Ca2Rh3As in R-3m, neutral Rh vacancy, 24-atom cell
functional: r²SCAN
D(E) averaged from about 0.4 eV below to about 0.4 eV above E_F: 0.472 states/eV per atom